DFT results

formula; theory; shortest adsorbate-to-substrate B–Ir bond distance [angstrom]
B atom adsorbed on the Ir(100) surface; rev-vdW-DF2; 2.10